When CsKSi2H6 (R-3m) is calculated with r2SCAN+U ΔSCF estimate, scaled to measurement, the estimated lowest Eu²⁺ 4f→5d absorption energy is 2.70 eV.
When Na3B7O12 (I-43d) is calculated with r2SCAN+U ΔSCF, scaled to measurement, the estimated lowest Eu²⁺ 4f→5d absorption energy is 2.82 eV.
When SrGeF6 (strontium hexafluorogermanate) (R-3m) is calculated with r2SCAN+U ΔSCF, scaled to measurement, the estimated lowest Eu²⁺ 4f→5d absorption energy is 3.93 eV.
When Ca(N3)2 (calcium diazide) (Fddd) is calculated with r2SCAN+U ΔSCF, scaled to measurement, the estimated lowest Eu²⁺ 4f→5d absorption energy is 2.44 eV.
When α-tristrontium phosphate (R-3m) is calculated with r2SCAN+U ΔSCF, scaled to measurement, the estimated lowest Eu²⁺ 4f→5d absorption energy is 3.30 eV.
When B3Ba4KN6 (Im-3m) is calculated with r2SCAN+U ΔSCF, scaled to measurement, the estimated lowest Eu²⁺ 4f→5d absorption energy is 2.44 eV.
We ran r2SCAN+U ΔSCF, scaled to measurement on BaCaS4Si (Pnma) and found that its estimated lowest Eu²⁺ 4f→5d absorption energy is 2.74 eV.
We ran r2SCAN+U ΔSCF estimate, scaled to measurement on H6KRbSi2 (Pm) and found that its estimated lowest Eu²⁺ 4f→5d absorption energy is 2.90 eV.
We ran r2SCAN+U ΔSCF, scaled to measurement on the rubidium strontium bromide RbSrBr3 (Pnma) and found that its estimated lowest Eu²⁺ 4f→5d absorption energy is 3.05 eV.